r²SCAN run on Li2 O11 P2 V2 (P21212) finished: energy separation between the two highest valence bands = 0.00 eV
r²SCAN run on As3 Cs1 Hf2 O12 (R-3c) finished: energy separation between the two highest valence bands = 0.00 eV
r²SCAN run on Ca2 Ho1 O6 Sb1 (R3) finished: energy separation between the two highest valence bands = 0.03 eV
r²SCAN run on K1 Na2 O2 Rb1 (P-3m1) finished: energy separation between the two highest valence bands = 0.00 eV
r²SCAN run on F5 Li1 Sn2 (Cc) finished: energy separation between the two highest valence bands = 0.00 eV
r²SCAN run on Rb2TeOF4 (Cmcm) finished: energy separation between the two highest valence bands = 0.00 eV
r2SCAN+rVV10 run on C12H16N2O4S (C2) finished: energy separation between the two highest valence bands = 0.01 eV
r²SCAN run on Cl4 Li1 Mg1 Na1 (Imma) finished: energy separation between the two highest valence bands = 0.00 eV
r2SCAN+rVV10 run on Ba1 S4 Tl1 V1 (P21/m) finished: energy separation between the two highest valence bands = 0.04 eV
r2SCAN+rVV10 run on cadmium monoantimonide (Pbca) finished: energy separation between the two highest valence bands = 0.00 eV
r2SCAN+rVV10 run on C12H12O3 (P-1) finished: energy separation between the two highest valence bands = 0.22 eV
r²SCAN run on K1 Na2 O2 P1 S2 (C2) finished: energy separation between the two highest valence bands = 0.29 eV
r²SCAN run on calcium selenate (P21/c) finished: energy separation between the two highest valence bands = 0.00 eV
r2SCAN+rVV10 run on Ba1 Li2 Se4 Si1 (I-42m) finished: energy separation between the two highest valence bands = 0.39 eV
r²SCAN run on Ba2 O8 Ti3 (C2/m) finished: energy separation between the two highest valence bands = 0.09 eV
r2SCAN+rVV10 run on C8H4Cu3IN8 (C2/m) finished: energy separation between the two highest valence bands = 0.01 eV
r2SCAN+rVV10 run on Cs1 Mg1 Sb1 (P4/nmm) finished: energy separation between the two highest valence bands = 0.00 eV
r2SCAN+rVV10 run on C12H8O3 (P-1) finished: energy separation between the two highest valence bands = 0.22 eV
r²SCAN run on La6 O12 Sb4 Te3 (Fd-3m) finished: energy separation between the two highest valence bands = 1.31 eV
r²SCAN run on Cs2 Hf1 O12 W3 (C2) finished: energy separation between the two highest valence bands = 0.01 eV
r²SCAN run on SrPmAgS3 (P21/m) finished: energy separation between the two highest valence bands = 0.27 eV
r²SCAN run on Nb3 O12 Rb1 Te2 (Pbcm) finished: energy separation between the two highest valence bands = 0.00 eV
r2SCAN+rVV10 run on Cs4 Se14 Zr3 (C2/c) finished: energy separation between the two highest valence bands = 0.00 eV
r²SCAN run on La1 O11 Sr2 Ta3 (Immm) finished: energy separation between the two highest valence bands = 0.15 eV